Calculated properties

Compound & Symmetry & System & Method & Strain energy per atom [meV atom⁻¹] & ⟨σ$_∥$⟩ (tension positive) [GPa] \\
\hline
lanthanum palladium aluminum silicide (La$_2$Pd$_4$Al$_3$Si) & P-4m2, no. 115 & +1.6% equibiaxial strain in (100) & rMS-RPBEl & 4.806 & 2.587 \\